Calculated properties

GeSiZr (Pm)
functional: HISS
average DOS within approximately ±0.4 eV of the Fermi level: 0.237 states/eV per atom
E_mix (ref. ZrSi2 and ZrGe2, both Cmcm): 14.91 meV/atom

CaMgAg5 (I-4m2)
functional: DFT-r2SCAN
average DOS within approximately ±0.4 eV of the Fermi level: 0.343 states/eV per atom

Ca6SnZn5 (Immm), neutral interstitial C atom (C(i)), cell size N_atoms = 24
functional: DFT-HSE06
average DOS within approximately ±0.4 eV of the Fermi level: 0.393 states/eV per atom

Bi2Te3-type In2Te3, I at the Te position (I(Te)) (6-fold site), site fraction 1/21
functional: HSE06+D3(BJ)
average DOS within approximately ±0.4 eV of the Fermi level: 0.156 states/eV per atom